[r2SCAN-D4//ωB97X-D3(BJ)] the gas-phase dissociative ionization e⁻ + Mn(OH)(hfac) → Mn(OH)⁺ + hfac + 2 e⁻, hfac: hexafluoroacetylacetonato (remark: not checked against measurements): 0 K thermochemical threshold energy = 12.14 eV
[PBE0-D3(BJ)//ωB97X-D3(BJ)] gas-phase dissociative ionization e⁻ + MgCp(iPr) → MgCp + iPr⁺ + 2 e⁻ (remark: not checked against measurements): 0 K thermochemical threshold energy = 9.39 eV
[r2SCAN-D4//ωB97X-D3(BJ)] gas-phase dissociative ionization e⁻ + Ti(NMe2)3(SMe) → Ti(NMe2)2(SMe)⁺ (rearranged) + NMe2 + 2 e⁻ (remark: not checked against measurements): 0 K thermochemical threshold energy = 9.25 eV
[B2GP-PLYP-D3(BJ)//ωB97X-D3(BJ)] the gas-phase dissociative ionization e⁻ + YCp2(SiH3) → YCp2⁺ + SiH3 + 2 e⁻ (remark: not checked against measurements): 0 K thermochemical threshold energy = 7.58 eV